Computed values

CNTaV₃ in Cm by PET-OMat-S (machine-learned potential) (remark: doubtful: the cells may differ in a second way, such as a distortion that only some of them made, so their differences needn't come from the stated change) → formation energy per atom -0.72 eV/atom
CdI2-type vanadium(II) iodide, uniaxial strain ε = -3% along [11̄00] by r2SCAN+rVV10 → largest single-site spin moment (m_max) 2.798 μ_B, strain energy per atom 5.215 meV atom⁻¹, applied uniaxial stress (σ > 0 for tension) -1.708 GPa
Heusler AlIr₂Mn by AM05 → mean density of states in a window of roughly ±0.2 eV centred on EF 0.602 states/eV per atom, Fermi-surface average of vF 2.505 10⁵ m/s, spin polarization ratio near the Fermi energy 97.57 %, largest single-site spin moment (m_max) 3.325 μ_B
MoS₃SeTi in P3m1, uniaxial strain ε = +1.5% along [112̄0] by DFT-LDA → mean density of states in a window of roughly ±0.2 eV centred on EF 0.386 states/eV per atom
AgAlS2 in R-3m, +2% biaxial strain in the (0001) plane by r2SCAN meta-GGA → perpendicular strain ε⊥ along the (0001) normal -0.540 %
N₂Zr₃ in R3̄m, uniaxial strain ε = -1.2% along [11̄00] by r2SCAN meta-GGA → a 3.238 Å, c-axis length 23.73 Å, density 6.925 g/cm³, average nearest-neighbour interatomic distance 2.280 Å, shortest center-to-vertex distance in the N coordination polyhedron 2.277 Å, maximum distance from N to its first-shell neighbors 2.310 Å
S₆TaZr₂ in P3̄m1 by r2SCAN+rVV10 → volume per atom 21.6 Å^3/atom
CuAuIn2S4 in I-4 by DFT (PBEsol) → volume per atom 22.1 Å^3/atom
In₂NiPd in P4/mmm, shear strain of +6.75% between the [001] and [100] directions by DFT (PBEsol) → mean density of states in a window of roughly ±0.2 eV centred on EF 0.401 states/eV per atom, Fermi-surface average of vF 7.824 10⁵ m/s, strain energy per atom 14.64 meV atom⁻¹, stress in shear 4.434 GPa
AsPSnZn in R3m by MACE-MPA-0 (machine-learned potential) (remark: without LO-TO splitting) → ω_max(Γ) 315 cm^-1
ordered Cd₀.₅Zn₀.₅In₂O₄ in R3m, -0.8% (0001) biaxial strain by MACE-MPA-0 (machine-learned potential) → lowest q = 0 optical phonon frequency ν_opt (minus sign if imaginary) 78.66 cm^-1
ZnO in F-43m by DFT-LDA (remark: doubtful) → ε∞ (isotropic average) 5.348, directionally averaged long-wavelength refractive index 2.312 [experiment: ZnO (P63mc): electronic permittivity 3.76; ZnO (zincite, P63mc): refractive index 2.013 (at 589 nm)]